Formula  Space group  System  Method  Remark  Result
CdCu2HfSe2Te2  Fmm2  +0.5% biaxial strain in the (001) plane  HSE06  -  computed energy band gap 1.59 eV
AuLiS  Cmcm  -  r2SCAN  doubtful: it relaxed to a cell whose proportions differ from the given one's by over 8%  formation energy from the elements -0.76 eV per atom
ordered CsCuClI0.5Br0.5  Amm2  +3% uniaxial strain along [001]  PBEsol  -  cell volume per atom 30.8 A^3/atom
ordered Al0.5Ga0.5N  R3m  +1.6% biaxial strain in the (0001) plane  M06-HF  doubtful: the k-points may have missed a band edge, or a crossing of bands  computed energy band gap 10.17 eV
C3GeSi2  Cm  +1% biaxial strain in the (001) plane  HSE03  -  computed energy band gap 1.02 eV
FO2PbSc  P21/m  -  PBEsol  -  conduction-band effective mass 0.81 mₑ
Au3InPd2  P-6m2  -  MS-PBEl  -  density of states within about 0.2 eV of the Fermi energy 0.411 states/eV per atom
BiCu2LaO2S2  P4mm  on the lattice of LaCu2BiO2Se2  r2SCAN  -  frequency of the lowest Γ-point optical mode (negative values denote imaginary frequencies) -46.94 cm⁻¹
Au3Cu5  Cmmm  +2.4% biaxial strain in the (001) plane  EAM (force field)  -  frequency of the lowest Γ-point optical mode (negative values denote imaginary frequencies) 73.12 cm⁻¹
LiS7Se  Cm  -  HSE06+D3(BJ)  -  density of states within about 0.4 eV of the Fermi energy 0.198 states/eV per atom; formation energy referenced to the C2/m phases of LiSe8 and LiS8 -1.637 meV atom⁻¹
Hf2TaNbC4  P2/m  on the lattice of Ti2TaNbC4  r2SCAN  -  total EPC strength λ 0.484; conduction-electron mean free path at 300 K 8.390 nm
SrAgI3Br3  P1  -  rev-vdW-DF2  doubtful: it includes the strain energy of another functional's geometry  formation energy from the elements -1.04 eV per atom